Calculated properties

compound, symmetry, method, bulk modulus B0 [GPa]
hexagonal Ti3Cu4Si2, P-62m, PET-MAD-S 1.6 (machine-learned potential), 146
Hf5MoN6, P-62m, DFT (PBEsol), 286